Computed values

titanium selenide (Ti5Se4) [No. 87] | DFT-LDA | average DOS within approximately ±0.4 eV of the Fermi level 0.721 states/eV per atom
RuIr3 intermetallic [No. 221], Co replacing Ir, 1/24 substitution | HSE | average DOS within approximately ±0.4 eV of the Fermi level 0.632 states/eV per atom | DOS spin polarization near EF -1.97 % | net μ_spin per cell 2.764 μ_B | max. atomic spin moment ms 2.357 μ_B
famatinite-type Cu3AsSe4, Ag replacing Cu (site 2 of 2), 1/12 substitution | OFR2 | average DOS within approximately ±0.4 eV of the Fermi level 0.397 states/eV per atom
Pt3Cu2Al10 [C2/m], neutral Al interstitial, 45-atom cell | r²SCAN | average DOS within approximately ±0.4 eV of the Fermi level 0.315 states/eV per atom
Th2Pd2In intermetallic [No. 127], neutral Th on the Pd site, 30-atom simulation cell | r²SCAN | average DOS within approximately ±0.4 eV of the Fermi level 0.696 states/eV per atom
B2 ZnSc [No. 221] | r2SCAN+D3(BJ)-ATM | average DOS within approximately ±0.4 eV of the Fermi level 0.742 states/eV per atom
Sc2AgGa2 intermetallic [No. 127], neutral H at an interstitial site, 30-atom simulation cell | r²SCAN | average DOS within approximately ±0.4 eV of the Fermi level 0.539 states/eV per atom
SrZn3 [C2/m] | r²SCAN | average DOS within approximately ±0.4 eV of the Fermi level 0.452 states/eV per atom
Mg3YCu8 intermetallic [No. 8], neutral Cu monovacancy (site 4 of 4), 36-atom simulation cell | HSE | average DOS within approximately ±0.4 eV of the Fermi level 0.376 states/eV per atom
ZnHf4GeC2 [No. 187], Ta replacing Hf (site 2 of 2), 1/16 substitution | GGA-PBEsol | average DOS within approximately ±0.4 eV of the Fermi level 0.401 states/eV per atom
TaW2Mo intermetallic [No. 216] | HSE | average DOS within approximately ±0.4 eV of the Fermi level 0.371 states/eV per atom
Mg5NiRh5P [C2/m], middle pair | r2SCAN+rVV10 | average DOS within approximately ±0.4 eV of the Fermi level 0.293 states/eV per atom | defect–defect interaction energy (negative if attractive) -0.014 eV
In2Al intermetallic [No. 15], Cd replacing Al, 1/8 substitution | vdW-DF3-opt1 (remark: doubtful) | average DOS within approximately ±0.4 eV of the Fermi level 0.409 states/eV per atom
Ru2SrGeAs [No. 107], Au replacing Ru, 1/10 substitution | r²SCAN | average DOS within approximately ±0.4 eV of the Fermi level 0.366 states/eV per atom
barium yttrium boride (BaYB12) [No. 123], neutral B monovacancy (site 1 of 3), 28-atom simulation cell | r2SCAN+rVV10+SOC | average DOS within approximately ±0.4 eV of the Fermi level 0.175 states/eV per atom
zirconium titanium ruthenium nitride (Zr2TiRuN4) [No. 11], neutral Zr monovacancy (site 2 of 2), 32-atom simulation cell | GGA-PBEsol | average DOS within approximately ±0.4 eV of the Fermi level 0.286 states/eV per atom
zirconium aluminum oxide (Zr3AlO) [No. 63] | r²SCAN | average DOS within approximately ±0.4 eV of the Fermi level 0.547 states/eV per atom
L12 Cu3Au [No. 221], Mg replacing Cu, 1/24 substitution | HSE (remark: doubtful) | average DOS within approximately ±0.4 eV of the Fermi level 0.242 states/eV per atom
CaCo4P2 [P42/mnm], Y substituting for Ca, 1 in 4 | r²SCAN | average DOS within approximately ±0.4 eV of the Fermi level 0.868 states/eV per atom
CsCl-type InLa, neutral La monovacancy, 32-atom simulation cell | r²SCAN | average DOS within approximately ±0.4 eV of the Fermi level 0.674 states/eV per atom
Ti3MoRuCo [P4mm], neutral Ti vacancy (next to 4 Co, 4 Ru and 6 Ti), 24-atom cell | HSE | average DOS within approximately ±0.4 eV of the Fermi level 0.663 states/eV per atom | DOS spin polarization near EF -2.40 % | net μ_spin per cell 1.681 μ_B | max. atomic spin moment ms 1.577 μ_B
Co5CuAl6 intermetallic [No. 65], Mn replacing Co (site 3 of 3), with 5% manganese | BEEF-vdW | average DOS within approximately ±0.4 eV of the Fermi level 0.518 states/eV per atom | DOS spin polarization near EF 12.48 % | max. atomic spin moment ms 0.323 μ_B
Hf6TiN7 [R-3], neutral Hf vacancy, 28-atom cell | r²SCAN | average DOS within approximately ±0.4 eV of the Fermi level 0.238 states/eV per atom
BaPtAuAs2 [P4/nmm] | HSE12s | average DOS within approximately ±0.4 eV of the Fermi level 0.272 states/eV per atom